According to HSE12, Zr2TiSnO8 (C222) (remark: doubtful: it includes the strain energy of another functional's geometry) has an alloy formation enthalpy from the I-4m2 parent compounds ZrTiO4 and ZrSnO4 of 0.266 meV per atom.